DFT results

Crystal & Space group & Functional & Remark & Enthalpy of mixing ΔH_mix from the C2 end members TiNiAl₆ and TaNiAl₆ [meV/atom] \\
\hline
Al₁₈Ni₃TiTa₂ & C2 & SevenNet-l3i5 (machine-learned potential) & doubtful: it relaxed to a cell whose proportions differ from the given one's by over 8% & -0.268 \\